With TPSSh, we obtain for NaAlSe2 in C2/c a calculated width of the largest electronic gap close to E$_F$ of 3.481 eV and a calculated electronic gap between occupied and empty levels of 3.481 eV.

Calculations on a 2D sheet of SnBiSbTe$_4$ with r2SCAN yield a CBM depth below vacuum of 4.24 eV.

Calculations on 3R-calcium digermanide with rMS-RPBEl yield a near-Fermi-level density of states (DOS, window half-width ≈ 0.2 eV) of 0.172 states/eV per atom and an average Fermi velocity of 4.370 10⁵ m/s.

With r2SCAN+rVV10, we obtain for a (010)-oriented monoclinic K$_2$CaSn$_2$S$_4$ surface in C2/m (6.0 Å thin film) a calculated lowest direct band-gap energy E$_{dir}$ of 2.219 eV.

Calculations on La3IrPt in C2/m with r2SCAN yield a near-Fermi-level density of states (DOS, window half-width ≈ 0.2 eV) of 0.671 states/eV per atom.

Calculations on Mn2FePdCoNi in I4mm with r2SCAN yield a formation enthalpy of -0.23 eV/atom.

With MS-PBEl, we obtain for hexagonal Ag$_2$V$_3$S$_6$Se in P-62m a near-Fermi-level density of states (DOS, window half-width ≈ 0.4 eV) of 0.469 states/eV per atom.

With r2SCAN, we obtain for a neutral Mg vacancy in MgCu2SbS4 in I-42m (32-atom cell) an average outward breathing displacement of the defect's nearest neighbours of -0.067 Å and a displacement d$_{max}$ of the most displaced host atom of 0.162 Å.